First-principles data

GGA-PBEsol gives ZrGeO4 in I41/a (+2.25% uniaxial strain along [001], other dimensions held) an avg. NN distance rNN of 1.844 Å, a minimum first-shell distance around O of 1.786 Å and a d_max from O to its first coordination shell of 1.786 Å.
GGA-PBEsol gives Ga1 Na1 Te2 in I4/mcm (lattice parameters set to NaInTe2 values) an avg. NN distance rNN of 2.888 Å and a mean bond length between the Ga site and its 4 nearest neighbours of 2.679 Å.
PBE+D3(BJ) predicts that Mo2 Nb1 Re1 S8 in P-6m2 (under biaxial strain of +1.6% in the (0001) plane, other dimensions fixed) has an avg. NN distance rNN of 2.423 Å, a minimum first-shell distance around S of 2.390 Å and a d_max from S to its first coordination shell of 2.455 Å.
GGA-PBEsol gives Ni10Zn3Si3 in Amm2 (+1.5% biaxial strain in the (010) plane, other dimensions held) an avg. NN distance rNN of 2.365 Å, a minimum first-shell distance around Ni of 2.295 Å and a d_max from Ni to its first coordination shell of 2.750 Å.